Computed values

Crystal & Symmetry & System & Functional & Remark & Result \\
\hline
Sn2Ge5Si & Pm & +3% uniaxial strain along [100] & DFT (PBEsol) & - & strain energy E$_{s}$ 6.258 meV/atom; stress along the uniaxial loading direction (positive for tension) 2.758 GPa \\
Fe5Ni2 & C2/m & +2.4% biaxial strain in the (001) plane & DFT (PBE) & doubtful & strain energy E$_{s}$ 12.96 meV/atom \\
ordered Si$_{0.5}$Ge$_{0.5}$ & Cm & [001], [010] shear strain component = +1.5% & Tersoff (force field) & - & strain energy E$_{s}$ 0.623 meV/atom; shear stress 0.624 GPa \\
beta-tin-type indium antimonide & - & ε$_{biax}$ = +1.6% in the (001) plane & PET-MAD-S 1.6 (machine-learned potential) & - & strain energy E$_{s}$ 4.532 meV/atom; half-trace of the in-plane stress tensor (compression negative) 1.607 GPa \\
Ni$_{4}$MnCu$_{3}$ & I4/mmm & ε$_{biax}$ = +1.5% in the (001) plane & MACE-MPA-0 (machine-learned potential) & - & strain energy E$_{s}$ 2.581 meV/atom; half-trace of the in-plane stress tensor (compression negative) 2.274 GPa \\
magnesium tin nitride & P3m1 & (11-20) in-plane biaxial strain of +1.6%, no out-of-plane cell relaxation & DFT (PBE) & - & strain energy E$_{s}$ 5.584 meV/atom; half-trace of the in-plane stress tensor (compression negative) 3.925 GPa \\
Na$_{3}$CuO$_{2}$ & Ibam & ε$_{biax}$ = -2.4% in the (001) plane & DFT (PBEsol) & - & strain energy E$_{s}$ 7.051 meV/atom; half-trace of the in-plane stress tensor (compression negative) -3.249 GPa \\
spinel mercury chromium sulfide & - & -2% uniaxial strain parallel to [110] & PET-OMat-S (machine-learned potential) & - & strain energy E$_{s}$ 2.143 meV/atom; stress along the uniaxial loading direction (positive for tension) -1.764 GPa \\